{"compound": "VSn", "space_group": "I4/mmm", "method": "GGA-PBEsol", "ρ0λ within the basal plane [10⁻¹⁶ Ω m²]": 10.49, "ρ × λ parallel to the c axis [10⁻¹⁶ Ω m²]": 56.91, "E − E(P6/mmm) [meV atom⁻¹]": 16.90}